Calculated properties

r²SCAN run on Ba2Rh3Ir2B4 [Fmmm] finished: Ba 5d projected DOS at the Fermi level (states/eV per Ba atom) = 0.23, Rh 4d projected DOS at the Fermi level (states/eV per Rh atom) = 0.46, Ir 5d projected DOS at the Fermi level (states/eV per Ir atom) = 0.29, B 2p projected DOS at the Fermi level (states/eV per B atom) = 0.38
r²SCAN run on CoFe2Si [Pmmm] finished: E_form = -0.25 eV per atom
r²SCAN run on Rh2YZn [P4/mmm] finished: absorptive part of the interband relative permittivity at 0.5 eV = 8.4, absorptive part of the interband relative permittivity at 0.75 eV = 20, absorptive part of the interband relative permittivity at 1 eV = 14, absorptive part of the interband relative permittivity at 1.25 eV = 15, absorptive part of the interband relative permittivity at 1.5 eV = 24, absorptive part of the interband relative permittivity at 2 eV = 17
GW (G0W0 from r2SCAN) run on Bi2GeSe4 [R-3m] finished: calculated energy gap = 0.86 eV